yttrium oxysulfide (Y₂O₂S) (Immm, #71); r2SCAN; energy above hull: 79 meV/atom; cohesive energy: 6.81 eV/atom; density: 4.15 g/cm³; vs measured: Y2O2S (trigonal, P-3m1): density = 4.86 g/cm³ (293 K)
BaDy₂MnO₅ (Pnma, #62); r²SCAN+U; mean Bader charge (Ba): 1.53 e; mean Bader charge (Dy): 2.14 e; mean Bader charge (Mn): 1.40 e; mean Bader charge (O): -1.44 e
Ti₄Ta₂NbMo₂ (P1̄, #2); r2SCAN; interband ε2 (0.5 eV): 107; interband ε2 (0.75 eV): 77; interband ε2 (1 eV): 53; interband ε2 (1.25 eV): 39; interband ε2 (1.5 eV): 28; interband ε2 (2 eV): 18
ordered Cs₀.₅Na₀.₅GaCl₄ (R3̄, #148); r²SCAN+rVV10; hole mass (in the ab plane): 11 m_e; hole mass (along c): 18 m_e